Simulation summary

| Crystal | Symmetry | System | Functional | Remark | Result |
|---|---|---|---|---|---|
| Pt5AgP | P4/mmm | - | r2SCAN+rVV10 | - | crystallographic density D_x 17.21 g/cm^3; crystal binding energy relative to isolated atoms 5.50 eV/atom; DOS(E_F) 0.72 per eV per atom |
| Bi2O12Sr2Ti3Zn | C2 | - | r2SCAN, at 0 K, by one route | - | spontaneous polarisation 80.6 μC cm⁻² |
| As5Sn2 | C2/m | temperature: 300 | r²SCAN | - | lattice contribution to the c-axis thermal conductivity at room temperature from Boltzmann transport theory at the r2SCAN level 2.16 W/mK |
| Cu2NaO4 | I41/a | - | r2SCAN+U | - | mean atomic volume 11.2 A^3/atom |
| F6MgSi | P312 | - | r²SCAN | - | formation energy -3.58 eV/atom |
| Ni2Sb2ScY | P-4m2 | - | HSE | - | computed band-gap energy 0.39 eV |
| AgBe4Cu5 | P4/m | spin-orbit: if heavy | linear response in r2SCAN | - | electron-phonon coupling constant λ 0.36 |
| In2Ni3O8Sb | R-3m | - | r²SCAN | the magnetic order is undecided | largest atomic magnetic moment 1.61 μ_B; μ_0M_s 0.40 T; unsigned degree of spin polarisation at E_F 62 %; magnetic energy difference ΔE = E_other − E_FM (lowest-energy other order) 0.0 meV per magnetic atom |
| ordered BeTe0.5S0.5 | I-42d | - | r²SCAN | - | formation energy -0.77 eV/atom |
| CoMnSe2 | I-42d | - | HSEsol | - | computed band-gap energy 2.25 eV |
| MoTe2 | R-3m | temperature: 600, bands: hse06, carriers: holes, doping: 19 | perturbation theory (r2SCAN) | - | electronic contribution to the dielectric constant as entered in AMSET 15.2 |
| ordered Ge0.5Si0.5O2 | Cmmm | temperature: 300, grain: 20 | r²SCAN | - | lattice thermal conductivity along the most conductive direction at room temperature (BTE, r2SCAN) 68.59 W/mK; average LTC at room temperature excluding isotope scattering, from r2SCAN Boltzmann transport calculations 54.97 W/mK; proportion of heat-carrying phonon scattering due to four-phonon interactions in an r2SCAN BTE calculation at room temperature 2.3 %; Λ_50 at room temperature (phonon BTE, r2SCAN) 64.1 nm; r2SCAN-BTE κ_l ∥ a at room temperature 48.31 W/mK; lattice thermal cond. κ_latt ∥ b (T = 300 K, r2SCAN, Boltzmann eq.) 40.84 W/mK |